## Al/Ru-terminated RuAl(110) with S in a subsurface interstitial position, S in its lowest-energy position at 2.15–4.3 Å depth, 1.3 atoms nm⁻²
rev-vdW-DF2 results
remark: metastable, as a structure with a displaced host atom lies lower
maximal displacement magnitude among host atoms: 1.09 Å
host-lattice strain energy: 3.51 eV